| compound | space group | functional | calculated bandgap energy [eV] |
|---|---|---|---|
| SrCu(TeO3)2 | C2/c | DFT-HSE06 | 3.8 |
| NiCa$_{2}$SbO$_{6}$ | P$\bar{1}$ | DFT-HSE06 | 1.7 |
| CsBa$_{2}$N$_{15}$ | Pnma | DFT-HSE06 | 5.2 |
| magnesium tin bromide (MgSnBr$_{4}$) | P2/m | r2SCAN+rVV10 | 2.6 |